Simulation summary

r2SCAN+U gives monoclinic Na5Fe3F14 [P2_1/c] a minimum iron–fluorine bond distance d_min of 1.90 Å and a minimum sodium–fluorine bond distance d_min of 2.23 Å.

r2SCAN+rVV10 predicts that monoclinic RbSrTaS4 [P2_1/m] has a minimum tantalum–sulfur bond distance d_min of 2.26 Å, a minimum strontium–sulfur bond distance d_min of 3.03 Å and a minimum rubidium–sulfur bond distance d_min of 3.35 Å.

r2SCAN predicts that cubic Eu2CrH6 [Fm-3m] has a minimum chromium–hydrogen bond distance d_min of 1.73 Å and a minimum europium–hydrogen bond distance d_min of 2.62 Å.

r2SCAN+rVV10 gives CsCrSe3 [P-1] a minimum chromium–selenium bond distance d_min of 2.34 Å and a minimum cesium–selenium bond distance d_min of 3.56 Å.

r2SCAN predicts that orthorhombic Ba2Mg5In5 [Pmmm] has a minimum magnesium–indium bond distance d_min of 2.99 Å, a d_NN(In–In) of 3.11 Å and a minimum barium–indium bond distance d_min of 3.64 Å.

r2SCAN predicts that orthorhombic YSc2RhIn3Ge2 [Amm2] has a minimum indium–germanium bond distance d_min of 2.69 Å, a minimum rhodium–indium bond distance d_min of 2.70 Å, a minimum scandium–rhodium bond distance d_min of 2.85 Å and a minimum yttrium–rhodium bond distance d_min of 2.97 Å.

r2SCAN gives trigonal K3NaCu2H6 [P-3m1] a minimum copper–hydrogen bond distance d_min of 1.59 Å, a minimum sodium–hydrogen bond distance d_min of 2.37 Å and a minimum potassium–hydrogen bond distance d_min of 2.66 Å.

r2SCAN+U predicts that Na2Ni3O6 [P-1] has a minimum nickel–oxygen bond distance d_min of 1.86 Å and a minimum sodium–oxygen bond distance d_min of 2.33 Å.